We ran MACE-MPA-0 (machine-learned potential) on Ni3Au (P63/mmc, hexagonal) (on the lattice of Ni3In) and found that its isotropic shear modulus μ (Hill approximation) is 46.90 GPa, its Young's modulus (Voigt–Reuss–Hill average) is 126.2 GPa, its C11 is 185.0 GPa, its C12 is 114.0 GPa, its C13 is 95.31 GPa and its C33 is 254.4 GPa.